According to HSE06 on r²SCAN geometries, an In atom (neighbours O at 2.11, 2.12, 2.17, 2.19, 2.21 and 2.25 Å; nearest metal In at 3.05 Å; 3.69 Å from the defect) at an O vacancy (charge +2; the missing O was bonded to 2 In and 2 Ga; nearest metals In at 1.8 Å, Ga at 2.1 Å, In at 2.2 Å, Ga at 2.6 Å and Ga at 3.4 Å) in amorphous InGaO_x (In/Ga = 2/1) (remark: such values missed their lab check, which had only other elements; a learned potential made the glass; includes a lasting rearrangement of the glass) has an indium-115 quadrupolar coupling C_Q of 77 MHz and a ηQ of 0.86.